r2SCAN-D4//ωB97X-D3(BJ) run on gas-phase reaction Hf(N(CH3)2)3Cp + HOSiH2OSiH2OH → Hf(OSiH2OSiH2OH)(N(CH3)2)3 + CpH, second reactant: a molecular model of a pair of neighbouring silanols; surface modeled: silica (remark: not checked against measurements; the new group bends back onto the metal, which a surface may not allow; a species has a lower, rearranged form) finished: ΔHr(T = 298 K) = -47.5 kJ mol⁻¹
r2SCAN+rVV10 run on Si(100)-(2×1), with one NH2 and one H on each dimer, and every NH2 on the same side of the row, band of the symmetric N-H stretch of NH2 bonded to Si (the higher in wavenumber of 2 such; one mode per cell) at the reacting site after the step N-H* + MoO2Cl2 → N-MoO2Cl* + HCl, 1.2 nm² cell (remark: not checked against measurements; this method's intensities are noisy on Si and Ge, and weak ones by twofold or more; the product may have lower forms) finished: integrated IR absorption intensity per cell, polarised along the surface normal = 2.9 km/mol
rev-vdW-DF2 run on an adlayer of CO on Ru(0001), 1.02 nm² cell (remark: the surface itself rearranges; at best metastable in rev-vdW-DF2; a forced packing, past saturation) finished: work function for an areal density of 19.6 adsorbates per nm² = 7.12 eV, mean atoms-in-molecules (Bader) net charge per adsorbate at 19.6 per square nanometre = -0.20 e
HSE06-D3(BJ)//r2SCAN+rVV10 run on methylated amorphous SiO2 (a model of SiOCH), with 2.8 Si-CH3 and 1.4 OH per nm², H2 adsorbed on a full inhibitor layer of pivalic acid (bound by tBuCOOH + OH* → C5H9O2* + H2O; 0.7 per nm²), 1.45 nm² cell (remark: r2SCAN+rVV10 missed its lab check on layers' densities and losses; one patch of a glass that a learned potential made; the slab may have a lower form) finished: E_ads of the molecule (negative = bound) = -0.11 eV
HSE06 on r2SCAN+rVV10 geometries run on a free-standing (001) film of 6 cation layers cut from monoclinic (P21/c) HfO2, with 2 NH3 taken up on each face per 26 Å² cell (remark: not checked against measurements; the lowest empty level may be a vacuum state; sensitive to the arrangement of H; the k-mesh can miss a band edge) finished: mean electron affinity of the two faces = 0.68 eV, calculated band gap Eg (counting any surface states) = 4.3 eV
LAK on r2SCAN geometries run on amorphous indium gallium oxide with an atomic In:Ga ratio of 1:5, Ga atom (bonded to 4 O at 1.82 to 1.89 Å), defect-free, quenched sample 1 (remark: such values missed their lab check; a learned potential made the glass) finished: ⁷¹Ga QCC (C_Q) = -15.0 MHz
B3LYP-D4/C-PCM run on first TS of the aqueous Si(NH2)3-N(CH3)2 + HF reaction (Si-N bond breaking, cluster model of SiCN), 3 further explicit waters, etchant at 1 mol/L, associative path; at this point: Si-F forms finished: Si(central)–N(leaving) bond length = 1.899 angstrom, unsigned wavenumber of the imaginary mode = 146 1/cm, internuclear distance of the nascent Si–F bond = 2.279 angstrom, angle between the forming bond and the leaving-group bond = 75 deg
HSE06-D3(BJ)//r2SCAN+rVV10 run on ZnF2(s) (P42/mnm), etch reaction ZnF2(s) + Hhfac(g) → ZnF(hfac)(g) + HF(g) (remark: only r2SCAN+rVV10 has a lab check's verdict) finished: net reaction energy per atom removed = 2.05 eV
r2SCAN + T-matrix and Boltzmann transport run on zinc-blende AlAs (No. 216), Sn_Al center, charge +1, no free-carrier scattering (remark: this method missed its lab check on dopants that give free carriers; the defect's scattering is probably a little low) finished: n_defect for a 10% reduction in κL at room temperature = 3.3e+18 per cm³, n_defect for a 50% reduction in κL at room temperature = 5.2e+19 per cm³
r2SCAN+rVV10 run on Mo4/Mo(110), unreacted with the surface (remark: this method missed its lab check) finished: energy of the heaped or upright form less the flat-lying form = 2.34 eV
rev-vdW-DF2 run on reaction Ta(N(CH3)2)2(NH2)* → Ta(N(CH3)2)2(NH)* + H* on N-terminated ε-TaN(10-11) (remark: this method puts whole depositions too far uphill) finished: energy change of the surface reaction, each species adsorbed on its own = -1.66 eV
transition-state theory with Eckart tunneling on CCSD(T)//ωB97X-D3(BJ) run on gas-phase silyl group transfer between SiCl(CH3)3 and Si2H6 producing CH3Si(CH3)2SiH3 and SiH3Cl (remark: not checked against measurements) finished: log₁₀[k∞(100 °C)/(cm³ molec⁻¹ s⁻¹)] = -54.4, log₁₀[k∞(200 °C)/(cm³ molec⁻¹ s⁻¹)] = -46.0, log₁₀[k∞(300 °C)/(cm³ molec⁻¹ s⁻¹)] = -40.5, log₁₀[k∞(400 °C)/(cm³ molec⁻¹ s⁻¹)] = -36.7
ωB97M-V without VV10//ωB97X-D3(BJ) run on gaseous ReO(OH), name: hydroxooxorhenium (remark: not checked against measurements) finished: static electronic polarizability (αxx + αyy + αzz)/3 = 7.98 Å³
r2SCAN ΔSCF run on amorphous InGaZnO4 of low density (5.24 g/cm³), O atom (neighbours Ga at 1.84 Å (which has 4 O), Ga at 1.85 Å (4 O), In at 2.16 Å (5 O); 2.94 Å from the defect) at an O vacancy (charge 0; the missing O was bonded to 2 Ga and 1 Zn; nearest metals Zn at 1.4 Å, Ga at 1.7 Å, Ga at 2.8 Å, Ga at 3.6 Å and In at 3.7 Å) (remark: not checked against measurements; a learned potential made the glass) finished: ΔEB(O 1s) with respect to the pristine-film O average = 0.66 eV
ωB97M(2)//PBE0-D3(BJ) run on the gas-phase reaction BPhCl2 → BCl2 + Ph (remark: not checked against measurements) finished: enthalpy of bond dissociation at 298 K = 507.3 kJ mol⁻¹
harmonic transition-state theory on RPBE//rev-vdW-DF2 run on surface reaction Ta(C2H5)F4* + H* → TaF4* + C2H6* on the Al-terminated Al3Ta(110) surface finished: log10 of the reverse rate coefficient in s⁻¹ per surface site at 300 °C, for unit coverages of the reacting species = 0.2